Calculations on the (112̄0) Zn₅SSe₃Te surface (#160) (6.0 Å film) with GAM yield an ionization potential of 5.57 eV. With DFT-LDA, we obtain for the (100) K₂CaSn₂S₄ surface (#12) (19.5 Å film) an ionization potential of 4.33 eV.